DFT results

rhombohedral WZnF₆ [R-3, no. 148] by GAM → density of states within about 0.4 eV of the Fermi energy 1.037 states/eV per atom
NiSeS, N substituting for S in a sheet, 25% N by HSE06 (remark: doubtful: this method may have relaxed the cell to another structure than the given one) → density of states within about 0.4 eV of the Fermi energy 0.320 states/eV per atom